Q: What does DFT-LDA give for Ag4 Au1 Sn1 in C2 (ε_[001] = -1.2%, uniaxial)?
A: The mean density of states in a window of roughly ±0.2 eV centred on E_F is 0.254 states/eV per atom, the strain energy per atom is 0.893 meV/atom and the uniaxial tensile stress (negative in compression) is -1.298 GPa.

Task: estimate the DFT (PBEsol) result for I4 In1 Li2 Tl1 in P2/m (remark: doubtful).
Answer: CBM effective mass 0.35 m_e

Task: estimate the SCAN+rVV10 result for ordered Cs₀.₂₅Rb₁.₇₅Te in Pm.
Answer: CBM effective mass 0.27 m_e

Q: What does DFT (PBEsol) give for Rb3Al2GaBi3H3 in R3 (+1% uniaxial strain along [1-100])?
A: The lowest optical-branch frequency at the BZ center (negative for an imaginary mode) is 45.65 cm⁻¹.

Q: What does PBEsol+DMFT give for Ca2 Hf1 N4 V1 in P2/m?
A: The calculated E_gap is 0.00 eV.

Q: What does r2SCAN meta-GGA give for Ca1 Ge1 O5 Zr1 in C2/c ((001) biaxial strain, ε = +0.8%)?
A: The unit-cell edge length a is 6.896 Å, the unit-cell edge length b is 9.221 Å, the cell length c is 7.441 Å, the volumetric mass density is 4.354 g/cm^3, the mean nearest-neighbor separation is 1.885 Å and the shortest Ge–neighbor distance in the first coordination shell is 1.755 Å.

Q: What does PBE0 give for cubic MnZrF6 in Fm-3m (-0.5% biaxial strain in the (001) plane)?
A: The average volume per atom is 17.4 A^3/atom.

Task: estimate the HSE06+D3(BJ) result for Br2 Cl1 In1 in P1.
Answer: calculated lowest direct band-gap energy E_dir 4.123 eV